{"formula": "AlMo2Ti3", "sg": "P4/mmm", "case": "at 4 GPa", "xc": "r2SCAN+SOC", "DOS within ~0.2 eV of E_F [states/eV per atom]": 0.951}
{"formula": "TaHf3C2N2", "sg": "R-3m", "xc": "SCAN", "DOS within ~0.2 eV of E_F [states/eV per atom]": 0.268}
{"formula": "PtPd4Cu3", "sg": "Pmmm", "case": "on the lattice of PtAu4Cu3", "xc": "DFT-HSE06", "DOS within ~0.2 eV of E_F [states/eV per atom]": 0.563}
{"formula": "TaW2Ga", "sg": "Ama2", "xc": "SCAN", "DOS within ~0.2 eV of E_F [states/eV per atom]": 0.386}
{"formula": "MoP2", "sg": "C2/m", "case": "-1.2% strain applied along the [001] axis", "xc": "rev-vdW-DF2", "DOS within ~0.2 eV of E_F [states/eV per atom]": 0.270}
{"formula": "Zr4TiHfSi4", "sg": "P4/m", "xc": "MGGAC", "DOS within ~0.2 eV of E_F [states/eV per atom]": 0.760}
{"formula": "GaInN2", "sg": "Cmmm", "xc": "DFT-PBEsol", "DOS within ~0.2 eV of E_F [states/eV per atom]": 0.576}
{"formula": "Cu3Au2", "sg": "Fdd2", "xc": "DFT-PBEsol", "DOS within ~0.2 eV of E_F [states/eV per atom]": 0.331, "ΔE relative to R-3m [meV atom⁻¹]": -46.69}
{"formula": "AlPt8", "sg": "I4/mmm", "xc": "SCAN", "DOS within ~0.2 eV of E_F [states/eV per atom]": 0.835}
{"formula": "YCa3", "sg": "P4/mmm", "xc": "optB88-vdW", "DOS within ~0.2 eV of E_F [states/eV per atom]": 1.931, "mean Fermi speed [10⁵ m/s]": 1.638}
{"formula": "Co4IrTa", "sg": "F-43m", "xc": "optB88-vdW", "DOS within ~0.2 eV of E_F [states/eV per atom]": 1.683, "spin polarization ratio near the Fermi energy [%]": -59.35, "highest spin moment of any atom [μ_B]": 1.288}
{"formula": "Ni2ZrSi2", "sg": "I4/mmm", "case": "shear strain of +2.25% between the [100] and [001] directions", "xc": "DFT-PBEsol", "DOS within ~0.2 eV of E_F [states/eV per atom]": 0.580, "strain-induced change in total energy [meV atom⁻¹]": 2.194, "stress in shear [GPa]": 2.303}
{"formula": "Nb", "sg": "Fd-3m", "xc": "AM05", "DOS within ~0.2 eV of E_F [states/eV per atom]": 0.984}
{"formula": "SnCd2PbS4", "sg": "Pmmm", "xc": "DFT-r2SCAN", "DOS within ~0.2 eV of E_F [states/eV per atom]": 0.143}
{"formula": "SnTi3", "sg": "Cmcm", "case": "shear strain of +2.25% between the [100] and [010] directions", "xc": "DFT-HSE06", "DOS within ~0.2 eV of E_F [states/eV per atom]": 0.604, "strain-induced change in total energy [meV atom⁻¹]": 0.968, "stress in shear [GPa]": 0.778}
{"formula": "WTa2B6", "sg": "R-3m", "case": "+1% strain applied along the [11-20] axis", "xc": "MS-PBEl", "DOS within ~0.2 eV of E_F [states/eV per atom]": 0.359, "strain-induced change in total energy [meV atom⁻¹]": 1.328, "σ (uniaxial, tension positive) [GPa]": 4.842}
{"formula": "1T-HfTe2", "sg": "P-3m1", "case": "+0.8% uniaxial strain along [11-20]", "xc": "r2SCAN+rVV10", "DOS within ~0.2 eV of E_F [states/eV per atom]": 0.157, "mean Fermi speed [10⁵ m/s]": 3.568}
{"formula": "Ru2AgCu3", "sg": "Amm2", "case": "-1.5% uniaxial strain along [001]", "xc": "AM05", "DOS within ~0.2 eV of E_F [states/eV per atom]": 1.138, "strain-induced change in total energy [meV atom⁻¹]": 1.522, "σ (uniaxial, tension positive) [GPa]": -2.602}
{"formula": "Z-phase CrNbN", "case": "+1% strain applied along the [110] axis", "xc": "r2SCAN+rVV10", "DOS within ~0.2 eV of E_F [states/eV per atom]": 0.370}
{"formula": "Pt3Ta", "sg": "Pm-3m", "xc": "DFT-r2SCAN", "DOS within ~0.2 eV of E_F [states/eV per atom]": 1.220, "mean Fermi speed [10⁵ m/s]": 2.623}
{"formula": "MnFe6", "sg": "C2/m", "case": "+2% uniaxial strain along [010]", "xc": "DFT-PBEsol", "remark": "not the ground state; doubtful", "DOS within ~0.2 eV of E_F [states/eV per atom]": 1.605, "spin polarization ratio near the Fermi energy [%]": -6.74, "highest spin moment of any atom [μ_B]": 0.877, "strain-induced change in total energy [meV atom⁻¹]": 6.685, "σ (uniaxial, tension positive) [GPa]": 7.790}
{"formula": "Ru2Si", "sg": "Fm-3m", "xc": "LDA (VWN)", "DOS within ~0.2 eV of E_F [states/eV per atom]": 1.130, "mean Fermi speed [10⁵ m/s]": 4.965}
{"formula": "CoYF6", "sg": "R-3", "xc": "rMS-RPBEl", "remark": "doubtful: the average over energy may be far from the value at the Fermi level itself, and can even change the other way", "DOS within ~0.2 eV of E_F [states/eV per atom]": 0.673}
{"formula": "h-Al2Ti", "case": "at 6 GPa", "xc": "DFT (LDA)", "DOS within ~0.2 eV of E_F [states/eV per atom]": 0.430}